When the (100) Nb1 Rb3 Te4 surface (I-43m, No. 217) is calculated with r2SCAN+rVV10, the IP is 5.15 eV.